{"formula": "RhCoZnAl", "sg": "F-43m", "case": "(110) face, 10.3 Å film", "xc": "r²SCAN", "work function φ [eV]": 4.74}
{"formula": "SrSiV2O8", "sg": "P-3", "case": "(10-10) face, 9.2 Å film", "xc": "BEEF-vdW", "conduction band minimum below the vacuum level [eV]": 5.95}
{"formula": "TiCo8", "sg": "C2/m", "xc": "MACE-MPA-0 (machine-learned potential)", "V/N [Å^3/atom]": 11.4}
{"formula": "D019 Ti3In", "case": "Nb substituting for In (Nb_{In}), 1 in 6", "xc": "r²SCAN", "average DOS within approximately ±0.4 eV of the Fermi level [states/eV per atom]": 1.120}